Computed values

H elimination from adsorbed cyclo[CH(SiH2)CHCHCHCH] to cyclo[CH(SiH)CHCHCHCH]* and H* on the C54-TiSi2(131) surface terminated by both Si and Ti (axes a < b < c)
functional: RPBE//rev-vdW-DF2
remark: not checked against measurements; an adsorbate has partly split
reaction energy (each species adsorbed separately): -0.45 eV

tetragonal SrTiO3 (space group I4/mcm), Ru on Ti's site, charge -1, spin 1/2, about C4h symmetry, nucleus: Ru with 6 O at 1.99 to 2.03 Å, part of the defect and with the most spin
functional: PBEsol on HSE06 geometries
remark: transition-metal guests' couplings missed their lab check; some of the distortion may be the host's own; the orbital term is left out, and may be large
isotropic ¹⁰¹Ru hyperfine coupling a: 49.6 MHz
axial ¹⁰¹Ru hyperfine coupling b (A∥ = a + 2b): 29.3 MHz

monoclinic hafnium oxide (space group P2_1/c), C_O-W_Hf, charge -1, spin 1/2, on the O site with 4 Hf at a mean 2.20 Å, about C1 symmetry, nucleus: Hf with 6 O at 2.04 to 2.27 Å and 1 C at 2.26 Å, 3.24 Å from the atom with the most spin
functional: r2SCAN on HSE06 geometries
net spin on the atom (in its Voronoi cell): -0.007 electrons

CH3CH(CH3)OH adsorbed on the Mo(110) surface with 2.3 preadsorbed EtCp ligands per nm², lateral cell area: 1.75 nm²
functional: rev-vdW-DF2
remark: this method missed its lab check on clean surfaces
adsorption energy (negative if bound): -0.62 eV

β-Si3N4(0001) with 6.0 NH2 and 6.0 NH per nm², etch step (*N)SnF3 + HF(g) → *NH + SnF4(g) (HF breaking the last Sn-N back bond; once the site has reacted with 2 HF; Sn in place of the reacting Si atom; the site also has a dative bond to *NH; the site also has a dative bond to *NH2), 1.50 nm² cell
functional: HSE06-D3(BJ)//r2SCAN+rVV10 with a ωB97M-V cluster correction
remark: r2SCAN+rVV10 missed its lab check on barriers
activation barrier (from the adsorbed state): 1.46 eV

pristine Cu(100), ordered monolayer of the carboxylic acid C8H8O2 (R-COOH → RCOO* + ½ H2, R = benzyl), surface density 5.26 molecules per nm², 2 in each cell
functional: rev-vdW-DF2
mean number of bonds to the surface: 2.5 per molecule
mean bond length from the molecule's O to the surface's Cu: 2.03 Å

Si(001)-2×1 with all other surface sites capped by H, band of the symmetric C-H stretch of CH3 bonded to Si (one mode per cell) at the reacting site after the step SiH3CH3(g) → SiH3* + CH3* (at the two atoms of one dimer (bare Si and bare Ge)), A_cell = 2.4 nm²
functional: DFT-PBEsol
remark: the product may have lower forms
mean length of the stretching bonds: 1.103 Å

slab of Pca2_1 ZrO2(111) in contact on both sides with the (111) surface of short-circuited gold electrodes, film: 6 cation layers, single domain, electrodes: FCC Au strained to film, interfaces: abrupt, polarization reference: cubic fluorite
functional: TASK on r2SCAN+rVV10 geometries
remark: not checked against measurements; the electrode is strained by up to 6.8%; an electrode reconstructed
out-of-plane electric field in the film (negative if it opposes the polarization): -2.7 MV/cm

a-InZnO (In:Zn = 1:5), Zn atom (bonded to 3 O; to 4 O without the defect; 1.67 Å from the defect) at an O vacancy (charge 0; the missing O was bonded to 2 In and 2 Zn; nearest metals Zn at 1.7 Å, In at 1.9 Å, In at 2.3 Å, Zn at 2.3 Å and Zn at 2.9 Å)
functional: HSE06 on r2SCAN geometries
remark: such values missed their lab check; a learned potential made the glass; it may ionize in a larger cell
quadrupole coupling C_Q of ⁶⁷Zn: -15.8 MHz

O_i in a-In-Ga-O (In:Ga = 1:5), charge -2, as an oxide ion, with O bonded to Ga at 1.83 Å, Ga at 1.88 Å, In at 2.10 Å
functional: DFT-r2SCAN
remark: a learned potential made the glass
highest harmonic wavenumber of the defect's atoms, with the host held: 716 cm-1
Bader charge of that O: -1.29 e

amorphous Ga-Zn oxide (Ga:Zn = 1:1), O atom (neighbours Ga at 1.83 Å (which has 4 O), Ga at 1.84 Å (4 O), Zn at 2.08 Å (4 O); 2.72 Å from the defect) at interstitial H (charge -1; as H on metal; nearest metals Zn at 1.7 Å, Zn at 1.8 Å, Ga at 3.0 Å, Ga at 3.1 Å and Ga at 3.1 Å)
functional: r2SCAN ΔSCF
remark: not checked against measurements; a learned potential made the glass; usually not the lowest form at this charge; without the cell's charged background, about 0.2 eV higher per unit of positive charge
core-level O 1s binding-energy shift (relative to its element's mean in the defect-free film): -0.59 eV

the gas-phase reaction ZnCpMe → ZnMe + Cp
functional: a collision-limit estimate on PBE0-D3(BJ)
remark: not checked against measurements
log10 of an upper bound on the high-pressure rate constant in s⁻¹ (200 °C): -13.0
log10 of an upper bound on the high-pressure rate constant in s⁻¹ (300 °C): -7.3
log10 of an upper bound on the high-pressure rate constant in s⁻¹ (400 °C): -3.4

iridium oxide (IrO2) (space group P4_2/mnm), Bi diffusion by exchange with a vacancy, replacing iridium, with an iridium-site vacancy as its partner
functional: PBEsol on r2SCAN geometries
remark: not checked against measurements
solute-vacancy binding energy (positive if they attract): 0.62 eV

ruthenium (0001) bearing a complete H adlayer in the fcc positions, N atom (in C11H24HfN3, which has no bond to the surface; bonded to 2 C and Hf; one of 2 alike) of reacted HfCp(NMe2)3 (turned into C11H24HfN3 (with H from the slab, with no bond to the surface)), coverage 0.99 × 10¹⁴ cm⁻²
functional: r2SCAN ΔSCF on r2SCAN+rVV10 geometries
remark: not checked against measurements; other products may be lower; the hole is probably overscreened in this small cell; a charge-transfer final state, so the main line may lie higher
core-level N 1s binding-energy shift (relative to N bonded to 2 C and Hf in gaseous HfCp(NMe2)3, a mean over 3 such atoms, after adding the adsorbate-free surface's work function): 1.34 eV
final-state (screening) part of the N 1s shift (relative to N bonded to 2 C and Hf in gaseous HfCp(NMe2)3, a mean over 3 such atoms, after adding the adsorbate-free surface's work function): -1.42 eV

clean Si(001)-2x1, reaction AsH3(g) → AsH2* + H* (dissociative adsorption; AsH2 goes to the As atom and H to the Si atom) at the two atoms of one dimer (bare Si and bare As), lateral cell area of 2.36 nm²
functional: RPBE//r2SCAN+rVV10
remark: not checked against measurements; the adsorbed state is at another site
adsorption energy before reaction (negative if bound): -0.44 eV

single oxygen vacancy near the interface between (100)-oriented orthorhombic HfO2 and the amorphous SiO2 beneath it, 1.9 Å into the amorphous SiO2 from interface 1, total charge 0, reaction: Si-Si + H2O → Si-OH + H-Si
functional: r2SCAN + transition-state theory with a kT/h prefactor
remark: one path at one site in one model; the bonds that change differ from those named; not checked against measurements
log10 of the zero-point-corrected forward rate per second (at 125 °C): -12.9
log10 of the zero-point-corrected forward rate per second (at 400 °C): -2.1
log10 of the zero-point-corrected reverse rate per second (at 125 °C): -7.8
log10 of the zero-point-corrected reverse rate per second (at 400 °C): 0.9

co-substituted antipolar Pbca-ZrO2 with Sc at a cation fraction of 3.12% and H at an anion fraction of 1.56%, unstressed, disorder represented by a single Zr31ScO63H quasirandom cell
functional: r2SCAN+rVV10
volume per cation site: 33.60 Å³

Al(C2H5)3 adsorbed on Al-terminated Al3Ti(110) precovered with 7.1 Br per nm², 1.4 nm² cell
functional: rev-vdW-DF2
remark: this method missed its lab check on clean surfaces; the surface itself rearranges; the layer has a lower arrangement that the search missed; the search may have missed a lower arrangement of the layer; may include a further rebuilding of the surface
adsorption energy (negative if bound): -0.72 eV

bixbyite In2O3 (space group Ia-3), Mg on In's site next to Sn on In's site, charge +1, spin 1/2, on the In site with 6 O at a mean 2.18 Å and the In site with 6 O at a mean 2.19 Å, about C1 symmetry, nucleus: In with 6 O at 2.16 to 2.29 Å, 2.29 Å from the atom with the most spin
functional: PBEsol on HSE06 geometries
quadrupole coupling eQVzz/h of ¹¹⁵In: 154 MHz
net spin on the atom (in its Voronoi cell): -0.004 electrons

Pb2ZrTiO6 (space group R3m), vanadium (V, which isn't a vacancy) on Pb's site, on the 3a site with 9 O neighbours at a mean 2.77 Å, with the pure elements as reservoirs
functional: rev-vdW-DF2 with HSE06 band edges
remark: not checked against measurements
formation energy with Fermi level in mid gap: -1.07 eV
most stable charge with Fermi level in mid gap: 3 e

gas-phase dissociative ionization e⁻ + CoCp(CO)(thf) → CoCp(CO) + THF⁺ + 2 e⁻, thf: tetrahydrofuran
functional: B2GP-PLYP-D3(BJ)//ωB97X-D3(BJ)
remark: not checked against measurements; a ground state's spin is unsure; spin-contaminated
thermochemical threshold energy at 0 K: 9.14 eV

2H-MoTe2:Br (P63/mmc, [Br] = 5.4×10²⁰ cm⁻³, 2.08% of Te sites), bulk layered crystal, periodic neutral dopants, undoped r2SCAN+rVV10 lattice, site symmetry m, no SOC
functional: r2SCAN on r2SCAN+rVV10 geometries
remark: not checked against measurements; another form is close in energy, and other methods may prefer it; one dopant per cell can't show mixed charge states
number of free carriers per dopant in the host's bands: 0.00

hydroxylated anatase TiO2(001) slab with 4.7 terminally bound OH per nm² of surface, C atom (in C6H15O3Ti; bonded to 3 H and C; one of 3 alike) of the adsorbed product of the step O-H* + Ti(OEt)4 → O-Ti(OEt)3* + EtOH, coverage 0.78 × 10¹⁴ cm⁻²
functional: HSE06 ΔSCF on r2SCAN+rVV10 geometries
remark: not checked against measurements; the real surface's full reconstruction is left out; the product may have lower forms
core-level C 1s binding-energy shift (relative to C bonded to 3 H and C in gaseous Ti(OEt)4): -0.13 eV

gaseous MoMeCl, name: chloro(methyl)molybdenum
functional: binary-encounter-Bethe (BEB) theory on G0W0 levels//ωB97X-D3(BJ)
remark: not checked against measurements
peak total electron-impact ionization cross section: 13.4 Å²
electron energy at the peak of the ionization cross section: 66 eV